Computed values

Calculations on a substitutional tungsten impurity at the silver site (W_{Ag}) in silver aluminum telluride (space group I-42d) (on 1 of 8 sublattice sites) with r²SCAN (remark: doubtful: a missing or small moment may come from starting with too little spin, or none) yield a substitutional energy of 5.11 eV.

Calculations on a substitutional ruthenium impurity at the cobalt site (Ru_{Co}) in intermetallic CoAuSn2 (space group P-3m1) (on 1 of 9 sublattice sites) with GGA-PBEsol yield a substitutional energy of 0.36 eV.